Computed values

| crystal | space group | case | method | volume [Å³ per atom] |
|---|---|---|---|---|
| Si₂S₃O | C2, monoclinic | under biaxial strain of +2% in the (010) plane | HSE12s | 21.3 |